Computed values

Crystal & Case & Functional & Remark & Result \\
\hline
a-HfO2/1L-WS2 heterostructure & Hf atom (bonded to 5 O at 1.92 to 2.17 Å; 2.3 Å from the defect's centre; 6.7 Å into the amorphous HfO2 from the interface) at an O vacancy (charge 0; 5.2 Å into the amorphous HfO2 from the interface) in a stack & PBEsol ΔSCF on HSE06+D3(BJ) geometries & atoms' shifts narrowly missed their lab check; one small model of the interface; the frozen core made Hf's shifts 21% too large in test molecules & Hf 4f core-level shift (CLS) referenced to the same atom in the defect-free cell -0.52 eV; Hf 4f binding-energy shift excluding final-state screening, vs. the same atom with no defect -0.21 eV; final-state term of ΔEB(Hf 4f) relative to the same atom in the defect-free model -0.31 eV \\
monoclinic hafnia & Ti on the Hf site adjacent to F on the O site, charge +1, on the O site with 3 Hf at 2.04 to 2.14 Å, atom: Hf with 6 O at 2.03 to 2.21 Å and 1 F at 2.18 Å, 2.2 Å from the defect & r²SCAN ΔSCF & such values missed their lab check, which had only other elements; the frozen core may make Hf's shifts 10 to 20% too large & ΔBE(Hf 4f) vs. defect-free bulk 0.51 eV; initial-state term of ΔEB(Hf 4f) (defective minus perfect crystal) 0.48 eV; final-state relaxation contribution to the Hf 4f BE shift from the perfect-lattice value 0.03 eV \\
a-HfO2/a-InGa3Zn2O8 stack & Hf atom (bonded to 8 O at 1.99 to 2.40 Å; 3.2 Å from the defect's centre; 2.9 Å into the amorphous HfO2 from the interface) at an O vacancy with added N (charge +4; spin moment 1 μB; 0.3 Å into the amorphous HfO2 from the interface) in a stack & PBEsol ΔSCF on HSE06 geometries & atoms' shifts narrowly missed their lab check; one small model of the interface; the mean of any spin-split line; includes a wider rearrangement of the stack; atoms move off their sites; the frozen core made Hf's shifts 21% too large in test molecules & Hf 4f core-level shift with respect to the mean binding energy in the interior of a-HfO2 without the defect 0.38 eV \\